First-principles data

Y2ZnGa3 (P3m1) | PET-OMAD-S (machine-learned potential) | bulk modulus B_0 74 GPa
ZrCuGa5 (P4/mmm) | DFT (PBEsol) | bulk modulus B_0 98 GPa
Ba2Sb (Fm-3m) | rev-vdW-DF2 | bulk modulus B_0 26 GPa
CaPd2Sn (P4/mmm) | hybrid DFT (HSE06) | bulk modulus B_0 88 GPa